Pt2Si3Ge (space group Pm) by MACE-MPA-0 (machine-learned potential) -> Debye temperature ΘD from the average sound velocity 319.8 K